hydroxylated (001) face of monoclinic-phase HfO<sub>2</sub> bearing 7.6 bridging OH groups per square nanometer, O atom (bonded to Ru, and to Hf of the surface) of intact adsorbed RuO4, surface coverage 0.95 nm⁻² by r2SCAN ΔSCF on r2SCAN+rVV10 geometries (remark: its lab check passed, but had no case like this; less sure, as electrons probably drifted into a level that the hole pulls down) => O 1s BE (vs. E<sub>vac</sub> of the adsorbate-free surface, one-point calibration to experiment) 537.07 eV, O 1s chemical shift referenced to the substrate's own O 1s line 1.77 eV, final-state relaxation term in BE(O 1s) − BE(substrate O 1s) -0.86 eV